TASK predicts that spinel Y2MgSe4 has a theoretical energy difference ΔE_g between the smallest direct and fundamental band gaps in TASK of 0.00 eV.

TASK predicts that Y2Ti3O9 (space group Pnma) has a theoretical energy difference ΔE_g between the smallest direct and fundamental band gaps in TASK of 0.05 eV.

TASK gives LuTiTaO6 (space group Pna21) a theoretical energy difference ΔE_g between the smallest direct and fundamental band gaps in TASK of 0.00 eV.

TASK predicts that monoclinic Hg3 S2 Se1 (space group No. 5) has a theoretical energy difference ΔE_g between the smallest direct and fundamental band gaps in TASK of 0.00 eV.

TASK gives orthorhombic MgSnN2 a theoretical energy difference ΔE_g between the smallest direct and fundamental band gaps in TASK of 0.00 eV.

TASK predicts that monoclinic Ba2 O3 Zn1 (space group No. 15) has a theoretical energy difference ΔE_g between the smallest direct and fundamental band gaps in TASK of 0.01 eV.

TASK gives K2NiF4-type Ca2SiO4 a theoretical energy difference ΔE_g between the smallest direct and fundamental band gaps in TASK of 0.81 eV.

TASK gives orthorhombic LaYO3 (space group Pnma) a theoretical energy difference ΔE_g between the smallest direct and fundamental band gaps in TASK of 0.06 eV.

TASK predicts that GaAlAsP (space group R3m) has a theoretical energy difference ΔE_g between the smallest direct and fundamental band gaps in TASK of 0.13 eV.

TASK gives triclinic O12 Sc4 Ti3 (space group No. 2) a theoretical energy difference ΔE_g between the smallest direct and fundamental band gaps in TASK of 0.00 eV.

TASK predicts that rhombohedral Mo1 O6 Sc3 (space group No. 148) has a theoretical energy difference ΔE_g between the smallest direct and fundamental band gaps in TASK of 0.03 eV.

TASK gives monoclinic Cu1 Na1 O2 (space group No. 12) a theoretical energy difference ΔE_g between the smallest direct and fundamental band gaps in TASK of 0.42 eV.

TASK predicts that wolframite-type ScNbO4 has a theoretical energy difference ΔE_g between the smallest direct and fundamental band gaps in TASK of 0.06 eV.

TASK predicts that monoclinic Br2 I1 Sc1 (space group No. 12) has a theoretical energy difference ΔE_g between the smallest direct and fundamental band gaps in TASK of 0.15 eV.

TASK predicts that orthorhombic Ga1 Nb3 O9 (space group No. 26) has a theoretical energy difference ΔE_g between the smallest direct and fundamental band gaps in TASK of 0.01 eV.

TASK predicts that monoclinic As4 Si2 Sr3 (space group No. 15) has a theoretical energy difference ΔE_g between the smallest direct and fundamental band gaps in TASK of 0.06 eV.

TASK predicts that monoclinic ZnSiO3 pyroxene has a theoretical energy difference ΔE_g between the smallest direct and fundamental band gaps in TASK of 0.10 eV.

TASK gives monoclinic Al1 As1 F1 Na1 O4 (space group No. 15) a theoretical energy difference ΔE_g between the smallest direct and fundamental band gaps in TASK of 0.00 eV.

TASK predicts that pseudobrookite Ga2TiO5 has a theoretical energy difference ΔE_g between the smallest direct and fundamental band gaps in TASK of 0.09 eV.

TASK predicts that β-Al2TiO5 (space group Cmcm) has a theoretical energy difference ΔE_g between the smallest direct and fundamental band gaps in TASK of 0.23 eV.

TASK gives tetragonal Al1 Cu2 Ga1 S4 (space group No. 82) a theoretical energy difference ΔE_g between the smallest direct and fundamental band gaps in TASK of 0.00 eV.

TASK predicts that rhombohedral B2 Ga1 O6 Sc1 (space group No. 148) has a theoretical energy difference ΔE_g between the smallest direct and fundamental band gaps in TASK of 0.08 eV.

TASK gives tetragonal Al1 B1 Cu2 O4 (space group No. 82) a theoretical energy difference ΔE_g between the smallest direct and fundamental band gaps in TASK of 0.11 eV.